ordered MnSe0.75Te0.25, atomically thin sheet, +0.75% uniaxial strain along the shortest lattice vector / WC / net moment: 0.69 μB/atom
CuAl (P4/mmm) / PBE+rVV10L / bulk modulus: 112 GPa
H2Sb2TiO6 (P-3m1) / PBE+D3(BJ) / volume: 14.5 Å³/atom
NaCl-type NaI, 0.5 GPa / GLLB-SC / computed band gap: 6.75 eV; vs experiment: NaI (rock salt, Fm-3m) at ambient pressure: band gap = 5.9 eV (mostly low-temperature values)
SnZrBa2O6 (P4/mmm) / MACE-MPA-0 (machine-learned potential) / shear modulus (Hill average): 82.25 GPa / Young's modulus (Hill average): 206.5 GPa / elastic constant C11: 259.5 GPa / elastic constant C12: 78.10 GPa / elastic constant C13: 80.83 GPa / elastic constant C33: 267.4 GPa
θ-Ga2Cu, (001) plane strained biaxially by -0.75% / vdW-DF-cx (remark: without LO-TO splitting) / top optical phonon: 244 cm-1
Zn3SSeTe (P3m1), (11-20) plane strained biaxially by -1.5% / PBE / volume: 23.8 Å³/atom
ordered Ba0.5Sr0.5ZrO3 (I-42m) / PBEsol / density: 5.903 g/cm³ / mean distance to the nearest neighbour: 2.211 Å / lattice constant a: 5.814 Å / lattice constant c: 8.377 Å / mean distance from the Zr site to its 6 nearest neighbours: 2.094 Å